With harmonic transition-state theory on r²SCAN+rVV10//rev-vdW-DF2, we obtain for the elementary step SiHOCH₃* + * → CH₃O* + SiH* on Si-terminated TaSi₂(101̄2) (remark: the same calculation in rev-vdW-DF2 missed its lab check on barriers) a log10 of the reverse reaction rate per site in s⁻¹ at unit coverages and 300 °C of 7.7.

With HSE06-D3(BJ)//r²SCAN+rVV10, we obtain for the reaction LiH* → Li vacancy + LiH(g) at a top Li atom (originally bonded to 5 F) on (100) LiF surface (periodic surface cell, 1.18 nm² in area) (remark: not checked against measurements) an etch product desorption energy of 3.80 eV.

With rev-vdW-DF2, we obtain for Mo(PF₂)(ads) on Mo(110) (remark: this method missed its lab check; some starts fell apart, so it may be short-lived) a formation energy relative to Mo(s), HF(g), PH₃(g) and H₂(g) of -1.47 eV.

With RPBE//rev-vdW-DF2, we obtain for Mo((CH3)3CN)2(N(CH3)2)(NH) adsorbed on Mo/N-terminated β-Mo2N(001) (remark: the same calculation in rev-vdW-DF2 missed its lab check; the program warned about an electronic state) a formation energy relative to Mo(s), CH₄(g), NH₃(g) and H₂(g) of 9.14 eV.